First-principles data

[r2SCAN] rhombohedral Al₂CO [No. 166]: band edge's slope at 300 K (valence edge at a fixed lattice) = 0.10 meV/K, band edge's zero point shift (valence edge at a fixed lattice) = 166 meV, band edge's shift at 300 K (valence edge at a fixed lattice) = 180 meV
[r2SCAN] nowackiite (Cu₆Zn₃As₄S₁₂): band edge's slope at 300 K (valence edge at a fixed lattice) = -0.03 meV/K, band edge's zero point shift (valence edge at a fixed lattice) = 11 meV, band edge's shift at 300 K (valence edge at a fixed lattice) = 1 meV